| Compound | Symmetry | Functional | Near-Fermi-level density of states (DOS, window half-width ≈ 0.4 eV) [states/eV per atom] |
|---|---|---|---|
| rhombohedral HfSc3Ru6Ni2 | R3m | SOGGA11 | 0.944 |